First-principles data

Calculations on Hf$_{2}$SSe$_{2}$Te (Pm, No. 6) with rev-vdW-DF2 yield a calculated E$_{g}$ of 0.00 eV. Calculations on Y4AuAl3 (P4/mmm) with r²SCAN+SOC yield a calculated E$_{g}$ of 0.00 eV. Calculations on ZnCd3Te4 (P1) with GW (G0W0@r²SCAN) yield a calculated E$_{g}$ of 1.72 eV. With HSEsol, we obtain for a two-dimensional structure of Ni$_{5}$SiSe$_{2}$ (I4/mmm, No. 139) (3 layers thick) a calculated E$_{g}$ of 0.00 eV. With HISS, we obtain for half-Heusler MgPdSb (F$\bar{4}$3m, No. 216) a calculated E$_{g}$ of 0.00 eV. Calculations on the (110) surface of TiMnFeAl (F-43m) (6.2 Å film) with PBEsol+DMFT yield a calculated E$_{g}$ of 0.00 eV. Calculations on Ru$_{5}$Ni (10$\bar{1}$0) (R32, No. 155) (6.6 Å thick) with DFT (r2SCAN) yield a calculated E$_{g}$ of 0.00 eV. With r²SCAN+rVV10, we obtain for YTi$_{2}$Co$_{2}$ (100) (I4/mmm, No. 139) (8.2 Å thick) a calculated E$_{g}$ of 0.00 eV. Calculations on ilmenite-type NaMnCl$_{3}$ with HSE12s yield a calculated E$_{g}$ of 5.59 eV. Calculations on a two-dimensional structure of Hf$_{3}$S$_{2}$SeTe$_{3}$ (P31m, No. 157) (3 layers thick) with HSE06+D3(BJ) yield a calculated E$_{g}$ of 0.38 eV. Calculations on the (10-10) surface of TiCu2 (P6/mmm) (14.5 Å film) with DFT (r2SCAN) yield a calculated E$_{g}$ of 0.00 eV. With DFT (r2SCAN), we obtain for YScTe (100) (P4/nmm, No. 129) (12.6 Å thick) a calculated E$_{g}$ of 0.00 eV.